DFT results

- NaPSr (F-43m): r²SCAN+rVV10 mean atomic volume 28.8 Å^3/atom